crystal	case	theory	remark	result
amorphous In-Ga-Zn-O (In:Ga:Zn = 1:2:1)	In atom (bonded to 5 O; 2.86 Å from the defect) at interstitial H (charge +1; as a hydroxyl; nearest metals Zn at 2.2 Å, Zn at 2.6 Å, Ga at 2.7 Å, Ga at 2.8 Å and In at 2.9 Å)	HSE06 on r2SCAN geometries	such values missed their lab check, which had only other elements; a learned potential made the glass; the sign means little, as η is near 1	¹¹⁵In C_Q 326 MHz
m-hafnium dioxide	Y–Zr complex (Y_Hf–Zr_Hf), charge +1, spin 1, about C1 symmetry, nucleus: Y with 7 O at 2.16 to 2.37 Å, part of the defect, 2.37 Å from the atom with the most spin	HSE06 hybrid DFT	-	site spin magnetisation (Voronoi-cell integration) -0.005 electrons; s-orbital spin population in the atom's PAW sphere -0.001 electrons; PAW-sphere p spin population of the atom -0.003 electrons; d-projected spin magnetization within the atom's PAW sphere -0.008 electrons; f-electron spin density integrated over the atomic PAW sphere 0.001 electrons